Crystal	Space group	Case	Theory	Conduction band minimum below the vacuum level [eV]
Ag2Co3(P2O7)2	P-1	(001) surface, ending in O over Ag, from the bulk band edges	DFT-HSE06	3.4